DFT results

When ZrIrCoAl (space group No. 216) is calculated with TPSS, the density of states within about 0.2 eV of the Fermi level is 0.296 states/eV per atom, the mean Fermi velocity is 4.248 10⁵ m/s, the spin polarisation near the Fermi level is 99.75 % and the largest spin moment on one atom is 1.059 μB. When HfNbMo3 (space group R3m) (on the lattice of TaNbMo3) is calculated with r2SCAN, the resistivity times mean free path, ρλ (along c) is 11.09 10⁻¹⁶ Ω m². When K₂NaP (space group No. 216) is calculated with r2SCAN, the hole mass (harmonic mean over directions) is 0.601 m_e. When Ti₄Mo₄C₃N (space group No. 107) is calculated with rSCAN, the calculated band gap is 0.00 eV. When Ti4WC4 (space group I4/m) is calculated with GFN1-xTB (tight binding), the lowest optical phonon at the zone centre (negative if imaginary) is 124.4 cm⁻¹. We ran optB86b-vdW on HfTaPd₁₀ (space group No. 12) and found that its density of states within about 0.4 eV of the Fermi level is 0.529 states/eV per atom. When Hf₂Ta₃Rh (space group No. 166) is calculated with LAK, the density of states within about 0.2 eV of the Fermi level is 0.334 states/eV per atom. We ran MACE-MPA-0 (machine-learned potential) on HfRuCuSi₂ (space group No. 119) and found that its shear modulus (Hill average) is 67.19 GPa, its Young's modulus (Hill average) is 179.8 GPa, its elastic constant C11 is 220.8 GPa, its elastic constant C12 is 145.2 GPa, its elastic constant C13 is 158.2 GPa and its elastic constant C33 is 336.9 GPa.